Computed values

With DFT-r2SCAN, we obtain for interstitial O near the interface of amorphous HfO2 on amorphous InGaZn4O7 (2.4 Å into the amorphous HfO2 from interface 1, bonded to 3 Hf + 1 O at charge +2, bonded to 4 Hf at charge -2) (remark: one site in one model; includes a wider rearrangement of the stack; the defect moves or rebonds away from this site; not converged with the cell's size; the same calculation in HSE06 missed its lab check) an effective correlation energy U (charge -1) of -1.29 eV.
With TASK, we obtain for oxygen interstitial near the heterointerface of an amorphous Hf0.5Zr0.5O2 film on amorphous SiO2 (a-Hf0.5Zr0.5O2, 4.0 Å from interface 1, neighbours 3 Hf + 1 O at q = +2, 1 Hf + 1 Si at q = -2) (remark: one site in one model; includes a wider rearrangement of the stack; the defect moves or rebonds away from this site; not converged with the cell's size; the same calculation in HSE06 missed its lab check) an effective correlation energy U (charge +1) of -0.67 eV.
Calculations on V_Ga near the Al2SiO5/(0001)-oriented GaN interface (4.1 Å into GaN from interface 2, N-polarity (000-1) face of GaN touching Al2SiO5, 4 bonds to N) with HISS (remark: one site in one model; the same calculation in HSE06 missed its lab check) yield an effective correlation energy U (charge 0) of 0.57 eV and an effective correlation energy U (charge -1) of 0.41 eV.
Calculations on an O3≡Ge• dangling bond near the GeO2/Ge(110) interface (a-GeO2 side of interface 2, d = 2.0 Å) with DFT-HSE06 (remark: one site in one model; this method missed its lab check) yield an effective correlation energy U (charge 0) of 0.61 eV.
Calculations on interstitial O near the interface of Si4O5N2 on Si(001) (0.1 Å into the amorphous Si4O5N2 from interface 1, bonded to 2 Si at charge 0, bonded to 2 Si at charge -2) with DFT-r2SCAN (remark: one site in one model; its rebonding leaves an atom further out short of a bond; the same calculation in HSE06 missed its lab check) yield an effective correlation energy U (charge -1) of -3.00 eV.
With DFT-HSE06, we obtain for the carbon interstitial (C_i) in the vicinity of the SiO2–4H-SiC(11-20) interface (0.7 Å into 4H-SiC from interface 2, bonded to 1 C + 3 Si at charge +2 and to 1 C + 3 Si at charge -2) (remark: one site in one model; includes a wider rearrangement of the stack; the defect moves or rebonds away from this site; not converged with the cell's size; this method missed its lab check) an effective correlation energy U (charge -1) of -0.87 eV.
With TASK, we obtain for a near-interface V_Ga for Si3N4 on polar-face Al0.25Ga0.75N (distance into Al0.25Ga0.75N from interface 1 of 0.7 Å, interface 1 being the metal-polar (0001) face of Al0.25Ga0.75N against Si3N4, neighbours 4 N) (remark: one site in one model; includes a wider rearrangement of the stack; the same calculation in HSE06 missed its lab check) an effective correlation energy U (charge +1) of 1.38 eV and an effective correlation energy U (charge 0) of -0.39 eV.
With DFT-HSE06, we obtain for O at an interstitial site in low-density amorphous InGaZnO4, ρ = 5.24 g cm⁻³ (at a site where it rests at charge 0 as a peroxide ion, with O bonded to Ga at 1.93 Å, Zn at 2.25 Å, In at 2.48 Å, and O bonded to Zn at 2.11 Å, In at 2.15 Å, Zn at 2.38 Å) (remark: a learned potential made the glass; not checked against measurements, and a related check on crystals missed; a single hole may be bound too weakly; one site in one model; includes a lasting rearrangement of the glass; a lower form of another sort isn't counted) an effective correlation energy U of -0.92 eV.
With DFT-r2SCAN, we obtain for an O vacancy near the interface of SiO2 on Si3N4 (model 2) (z = 4.2 Å into a-SiO2 (z = 0 at interface 1), bonding neighbors: 2 Si) (remark: one site in one model; the same calculation in HSE06 missed its lab check) an effective correlation energy U (charge +1) of -3.29 eV.
With DFT-HSE06, we obtain for a vacant Al site close to the coherent, pseudomorphic Al0.25Ga0.75N/GaN(0001) interface (Al0.25Ga0.75N side of interface 2, which is the N-polar (000-1) face of GaN, 1.0 Å in, 4 N nearest neighbours) (remark: one site in one model; this method missed its lab check) an effective correlation energy U (charge -1) of 0.39 eV and an effective correlation energy U (charge -2) of 0.41 eV.
With DFT-HSE06, we obtain for a Ga vacancy near the interface of SiO2 on the polar faces of Al0.25Ga0.75N (5.8 Å into the Al0.25Ga0.75N from interface 1, the metal face, (0001), of Al0.25Ga0.75N against SiO2, at a site bonded to 4 N) (remark: one site in one model; not converged with the cell's size; an unsure charge correction; this method missed its lab check) an effective correlation energy U (charge -1) of 0.43 eV and an effective correlation energy U (charge -2) of 0.35 eV.
With TASK, we obtain for an O interstitial defect near the Al2O3–GaN(0001) interface (GaN(0001) Ga-face/amorphous Al2O3, interface 1, 3.8 Å into the Al2O3, bonds to 2 Al + 1 O (q = 0), to 3 Al (q = -2)) (remark: one site in one model; the same calculation in HSE06 missed its lab check) an effective correlation energy U (charge -1) of -0.48 eV.
Calculations on a near-interface Si vacancy in SiO2/Si0.5Ge0.5(001) with the Si0.5Ge0.5 strained to match Si (2.2 Å into Si0.5Ge0.5 from interface no. 1, site having 2 Ge and 2 Si atoms as bonding partners) with DFT-HSE06 (remark: one site in one model; not converged with the cell's size; this method missed its lab check) yield an effective correlation energy U (charge -1) of 0.37 eV.
With HISS, we obtain for interstitial H near the interfaces of the HfO2/SiO2/Si(110) structure (interface 1 (upper (110) face of Si, against SiO2), 0.6 Å deep in Si, 1 bonded Si neighbours when charged +1, 1 when charged -1) (remark: one site in one model; its depth differs with its charge; the same calculation in HSE06 missed its lab check) an effective correlation energy U (charge 0) of -0.76 eV.
Calculations on near-interface H interstitial in SiO2/Si(111) (z = 0.1 Å into a-SiO2 (z = 0 at interface 1), nearest bonded atoms 2 Si at q = +1 and 1 Si at q = -1) with DFT-HSE06 (remark: one site in one model; its rebonding leaves an atom further out short of a bond; this method missed its lab check) yield an effective correlation energy U (charge 0) of -0.20 eV.
Calculations on interstitial C near the interface of Al2O3 on 4H-SiC(0001) (3.1 Å into the amorphous Al2O3 from interface 1, the Si face, (0001), of 4H-SiC against Al2O3, bonded to 1 Al + 2 O at charge +2, bonded to 4 Al at charge -4) with HISS (remark: one site in one model; includes a wider rearrangement of the stack; its depth differs with its charge; the same calculation in HSE06 missed its lab check) yield an effective correlation energy U (charge -1) of 0.30 eV.